Computed values

- MgCrF6 (space group R-3): derived from the RPA on the spins' coupling (on r2SCAN+U's orbitals) (remark: too small to rank the orders) lead of the best antiparallel order over parallel spins by the RPA 2 meV per magnetic atom
- spinel cobalt ferrite: derived from the RPA on the spins' coupling (on r2SCAN+U's orbitals) lead of the best antiparallel order over parallel spins by the RPA 86 meV per magnetic atom
- Sr2Cu2VF12 (space group P-1): derived from the RPA on the spins' coupling (on r2SCAN+U's orbitals) lead of the best antiparallel order over parallel spins by the RPA 6 meV per magnetic atom
- BaCr2O4 (space group Pmmn): derived from the RPA on the spins' coupling (on r2SCAN+U's orbitals) lead of the best antiparallel order over parallel spins by the RPA 24 meV per magnetic atom
- K4MnF6 (space group R-3c): derived from the RPA on the spins' coupling (on r2SCAN+U's orbitals) (remark: too small to rank the orders) lead of the best antiparallel order over parallel spins by the RPA 0.0 meV per magnetic atom
- CuMnCl3 (space group C2/c): derived from the RPA on the spins' coupling (on r2SCAN+U's orbitals) (remark: too small to rank the orders) lead of the best antiparallel order over parallel spins by the RPA 0.2 meV per magnetic atom
- ScV2O6 (space group Cm): derived from the RPA on the spins' coupling (on r2SCAN+U's orbitals) (remark: too small to rank the orders) lead of the best antiparallel order over parallel spins by the RPA 0.1 meV per magnetic atom
- ZnMnF5 (space group C2/c): derived from the RPA on the spins' coupling (on r2SCAN+U's orbitals) lead of the best antiparallel order over parallel spins by the RPA 9.1 meV per magnetic atom
- CuC4H4O4·H2O (space group P-1): derived from the RPA on the spins' coupling (on r2SCAN+U's orbitals) lead of the best antiparallel order over parallel spins by the RPA 13 meV per magnetic atom
- GaMoF6 (space group R-3): derived from the RPA on the spins' coupling (on r2SCAN+U's orbitals) (remark: too small to rank the orders) lead of the best antiparallel order over parallel spins by the RPA 1 meV per magnetic atom
- CoC6H2O4N2·4H2O (space group P-1): derived from the RPA on the spins' coupling (on r2SCAN+U's orbitals) (remark: too small to rank the orders) lead of the best antiparallel order over parallel spins by the RPA -0.1 meV per magnetic atom
- MnZrO3 (space group R3c): derived from the RPA on the spins' coupling (on r2SCAN+U's orbitals) lead of the best antiparallel order over parallel spins by the RPA 24 meV per magnetic atom
- MgCo4(TeO3)4Cl2 (space group C2/c): derived from the RPA on the spins' coupling (on r2SCAN+U's orbitals) (remark: too small to rank the orders) lead of the best antiparallel order over parallel spins by the RPA 3.7 meV per magnetic atom